Calculations on wurtzite CdS (P63mc) with r2SCAN's bands fitted to HSE06's (with spin-orbit coupling) yield a HSE06+SOC band gap of the bands used of 2.16 eV.
Calculations on HfTe3Tl2 (P21/m) with r2SCAN's bands fitted to HSE06's (with spin-orbit coupling) yield a HSE06+SOC band gap of the bands used of 0.27 eV.
With r2SCAN's bands fitted to HSE06's (with spin-orbit coupling), we obtain for Ga2GeS (I-42d) (temperature: 900, bands: hse06, carriers: electrons, doping: 19) a HSE06+SOC band gap of the bands used of 1.54 eV.
Calculations on InScSe2 (R-3m) with r2SCAN's bands fitted to HSE06's (with spin-orbit coupling) yield a HSE06+SOC band gap of the bands used of 0.44 eV.
With r2SCAN's bands fitted to HSE06's (with spin-orbit coupling), we obtain for CaGeSe2 (Pm) a HSE06+SOC band gap of the bands used of 1.05 eV.
Calculations on CdGaSbTe (Pca21) (temperature: 600, bands: hse06, carriers: holes, doping: 19) with r2SCAN's bands fitted to HSE06's (with spin-orbit coupling) yield a HSE06+SOC band gap of the bands used of 0.98 eV.
With r2SCAN's bands fitted to HSE06's (with spin-orbit coupling), we obtain for silicon ditelluride (SiTe2) (C2/c) (temperature: 600, bands: hse06, carriers: electrons, doping: 19) a HSE06+SOC band gap of the bands used of 1.08 eV.
With r2SCAN's bands fitted to HSE06's (with spin-orbit coupling), we obtain for S2Sb2Te (R-3m) a HSE06+SOC band gap of the bands used of 1.03 eV.
Calculations on galena (lead sulfide) with r2SCAN's bands fitted to HSE06's (with spin-orbit coupling) yield a HSE06+SOC band gap of the bands used of 0.36 eV.
Calculations on Na2Se3Si (Cmc21) with r2SCAN's bands fitted to HSE06's (with spin-orbit coupling) yield a HSE06+SOC band gap of the bands used of 3.16 eV.
With r2SCAN's bands fitted to HSE06's (with spin-orbit coupling), we obtain for Bi2OSe2 (P4/nmm) a HSE06+SOC band gap of the bands used of 0.36 eV.
Calculations on AsGePZn (I212121) with r2SCAN's bands fitted to HSE06's (with spin-orbit coupling) yield a HSE06+SOC band gap of the bands used of 1.62 eV.
With r2SCAN's bands fitted to HSE06's (with spin-orbit coupling), we obtain for Cu2InBS4 (I-4) a HSE06+SOC band gap of the bands used of 2.44 eV.
With r2SCAN's bands fitted to HSE06's (with spin-orbit coupling), we obtain for SrTe2 (I4/mcm) a HSE06+SOC band gap of the bands used of 0.84 eV.
With r2SCAN's bands fitted to HSE06's (with spin-orbit coupling), we obtain for ordered Mg0.4Cd0.6Te0.2S0.8 (Cmc21) (temperature: 900, bands: hse06, carriers: electrons, doping: 19) a HSE06+SOC band gap of the bands used of 2.35 eV.
With r2SCAN's bands fitted to HSE06's (with spin-orbit coupling), we obtain for AlCuGeSe4 (I-4) a HSE06+SOC band gap of the bands used of 1.95 eV.